Calculated properties

formula  case  functional  remark  initial-state O 1s core-level binding energy shift relative to the O average in the defect-free film [eV]  O 1s binding energy shift in the initial-state approximation, relative to the same atom without the defect [eV]
a-InZnO (In:Zn = 5:1)  O atom (bonded to 4 In; 3.32 Å from the defect) at interstitial H (charge +1; as a hydroxyl; nearest metals Zn at 2.5 Å, In at 2.6 Å, In at 2.7 Å, In at 2.9 Å and In at 3.1 Å)  r2SCAN  not checked against measurements; a learned potential made the glass; without the cell's charged background, about 0.2 eV higher per unit of positive charge; with the core hole its sign may differ  -0.22  0.10
a-InZnO (In:Zn = 2:1)  O atom (bonded to 2 In and 1 Zn; 2.99 Å from the defect) at an O vacancy holding one H (charge +1; as H on metal; the missing O was bonded to 2 In and 2 Zn; nearest metals Zn at 2.2 Å, Zn at 2.3 Å, In at 2.3 Å, In at 2.6 Å and In at 3.0 Å)  r2SCAN  not checked against measurements; a learned potential made the glass; without the cell's charged background, about 0.2 eV higher per unit of positive charge; with the core hole its sign may differ  -0.17  0.08
amorphous Ga-Zn oxide (Ga:Zn = 1:1)  O atom (bonded to 2 Ga and 1 Zn; 2.84 Å from the defect) at an O vacancy (charge +2; the missing O was bonded to 1 Ga and 2 Zn; nearest metals Ga at 2.3 Å, Zn at 2.4 Å, Zn at 2.9 Å, Ga at 2.9 Å and Ga at 3.1 Å)  r2SCAN  not checked against measurements; a learned potential made the glass; without the cell's charged background, about 0.2 eV higher per unit of positive charge; with the core hole its sign may differ  0.67  0.43
a-InGaZnO4 (cooling rate 3 K/ps)  O atom (bonded to 1 Ga and 2 Zn; 2.74 Å from the defect) at an O vacancy with one H 4.4 Å away (charge +1; as H on metal; the missing O was bonded to 2 Ga and 1 Zn; the metals nearest to the vacant site are Ga at 1.8 Å, Ga at 2.0 Å, Zn at 2.7 Å, Zn at 2.9 Å and Zn at 3.2 Å)  r2SCAN  not checked against measurements; a learned potential made the glass; without the cell's charged background, about 0.2 eV higher per unit of positive charge; with the core hole its sign may differ  -0.07  0.20
a-InZnO (In:Zn = 1:3)  O atom (bonded to 4 Zn; 2.87 Å from the defect) at interstitial H (charge -1; as H on metal; nearest metals Zn at 1.6 Å, In at 1.9 Å, Zn at 2.4 Å, Zn at 3.1 Å and Zn at 3.4 Å)  r2SCAN  not checked against measurements; a learned potential made the glass; usually not the lowest form at this charge; without the cell's charged background, about 0.2 eV higher per unit of positive charge; with the core hole its sign may differ  -0.65  -0.06
amorphous InGaZnO_x (In/Ga/Zn molar ratio 3/1/1)  O atom (bonded to 1 In, 1 Ga and 1 Zn; 3.83 Å from the defect) at an O vacancy holding two H (charge +2; as one H on metal and a hydroxyl; the missing O was bonded to 2 In and 1 Ga; nearest metals Ga at 1.7 Å, In at 2.3 Å, In at 2.9 Å, In at 3.3 Å and Zn at 3.4 Å)  r2SCAN  not checked against measurements; a learned potential made the glass; includes a lasting rearrangement of the glass; without the cell's charged background, about 0.2 eV higher per unit of positive charge; with the core hole its sign may differ  0.18  0.17
a-GaZnO (Ga:Zn = 2:1)  O atom (bonded to 2 Ga and 1 Zn; 3.56 Å from the defect) at interstitial H (charge -1; as a hydroxyl; nearest metals Ga at 2.4 Å, Zn at 2.5 Å, Zn at 3.1 Å, Ga at 3.1 Å and Zn at 3.2 Å)  r2SCAN  not checked against measurements; a learned potential made the glass; it may ionize in a larger cell; metals trap two of the electrons; without the cell's charged background, about 0.2 eV higher per unit of positive charge; with the core hole its sign may differ  -0.22  -0.07
a-InGaO (In:Ga = 1:2)  O atom (bonded to 1 In and 3 Ga; 3.91 Å from the defect) at interstitial H (charge -1; as H on metal; nearest metals In at 1.8 Å, Ga at 1.9 Å, Ga at 2.6 Å, In at 2.7 Å and Ga at 3.2 Å)  r2SCAN  not checked against measurements; a learned potential made the glass; usually not the lowest form at this charge; without the cell's charged background, about 0.2 eV higher per unit of positive charge; with the core hole its sign may differ  -0.01  -0.07
amorphous In-Ga oxide (In:Ga = 1:5)  O atom (bonded to 1 In and 2 Ga; 3.37 Å from the defect) at an O vacancy (charge +2; the missing O was bonded to 1 In and 2 Ga; nearest metals Ga at 2.5 Å, In at 2.7 Å, In at 3.4 Å, Ga at 3.6 Å and Ga at 3.7 Å)  r2SCAN  not checked against measurements; a learned potential made the glass; includes a lasting rearrangement of the glass; without the cell's charged background, about 0.2 eV higher per unit of positive charge; with the core hole its sign may differ  -0.45  -0.11
amorphous InGaZnO_x (In/Ga/Zn molar ratio 3/2/1)  O atom (bonded to 2 Ga and 1 Zn; 2.54 Å from the defect) at interstitial H (charge -1; as H on metal; nearest metals Ga at 1.7 Å, Ga at 1.9 Å, Ga at 2.8 Å, Ga at 2.9 Å and In at 3.3 Å)  r2SCAN  not checked against measurements; a learned potential made the glass; usually not the lowest form at this charge; without the cell's charged background, about 0.2 eV higher per unit of positive charge; with the core hole its sign may differ  0.11  -0.18
a-InGaO (In:Ga = 1:1)  O atom (bonded to 1 In and 2 Ga; 3.49 Å from the defect) at interstitial H (charge -1; as a hydroxyl; nearest metals Ga at 2.3 Å, Ga at 2.6 Å, In at 2.6 Å, Ga at 2.7 Å and In at 2.7 Å)  r2SCAN  not checked against measurements; a learned potential made the glass; metals trap two of the electrons, and in HSE06 such forms are almost never as stable as charge +1; includes a lasting rearrangement of the glass; without the cell's charged background, about 0.2 eV higher per unit of positive charge; with the core hole its sign may differ  -0.35  -0.02
amorphous In-Ga-Zn oxide (In:Ga:Zn = 5:1:3)  O atom (bonded to 1 In, 1 Ga and 1 Zn; 2.87 Å from the defect) at an O vacancy holding one H (charge +1; as H on metal; the missing O was bonded to 4 In; nearest metals In at 2.0 Å, In at 2.0 Å, In at 2.3 Å, In at 3.6 Å and In at 3.6 Å)  r2SCAN  not checked against measurements; a learned potential made the glass; without the cell's charged background, about 0.2 eV higher per unit of positive charge; with the core hole its sign may differ  -0.45  0.04
a-GaZnO (Ga:Zn = 5:1)  O atom (bonded to 2 Ga and 2 Zn; 3.38 Å from the defect) at interstitial H (charge +1; as a hydroxyl; nearest metals Ga at 2.4 Å, Ga at 2.4 Å, Ga at 2.6 Å, Zn at 2.7 Å and Zn at 3.1 Å)  r2SCAN  not checked against measurements; a learned potential made the glass; without the cell's charged background, about 0.2 eV higher per unit of positive charge; with the core hole its sign may differ  0.59  0.48
amorphous Ga2O3  O atom (bonded to 3 Ga; 3.11 Å from the defect) at an O vacancy (charge 0; the missing O was bonded to 2 Ga; nearest metals Ga at 1.4 Å, Ga at 1.6 Å, Ga at 2.7 Å, Ga at 3.6 Å and Ga at 3.6 Å)  r2SCAN  not checked against measurements; a learned potential made the glass; with the core hole its sign may differ  -0.87  -0.26
amorphous InGaZnO_x (In/Ga/Zn molar ratio 1/2/1)  O atom (bonded to 2 Ga and 1 Zn; 2.73 Å from the defect) at an O vacancy with one H 2.3 Å away (charge -1; as H on metal; the missing O was bonded to 1 In, 2 Ga and 1 Zn; the metals nearest to the vacant site are Ga at 1.6 Å, In at 1.7 Å, Ga at 2.5 Å, Zn at 2.6 Å and In at 3.7 Å)  r2SCAN  not checked against measurements; a learned potential made the glass; metals trap two of the electrons, and in HSE06 such forms are almost never as stable as charge +1; without the cell's charged background, about 0.2 eV higher per unit of positive charge; with the core hole its sign may differ  -0.21  -0.04
amorphous InGaZnO_x (In/Ga/Zn molar ratio 10/1/1)  O atom (bonded to 3 In; 2.90 Å from the defect) at an O vacancy with one H 2.7 Å away (charge -1; as H on metal; the missing O was bonded to 3 In; the metals nearest to the vacant site are Ga at 1.6 Å, In at 2.1 Å, In at 2.1 Å, In at 2.2 Å and In at 3.9 Å)  r2SCAN  not checked against measurements; a learned potential made the glass; it may ionize in a larger cell; metals trap two of the electrons, and in HSE06 such forms are almost never as stable as charge +1; without the cell's charged background, about 0.2 eV higher per unit of positive charge; with the core hole its sign may differ  -0.01  0.11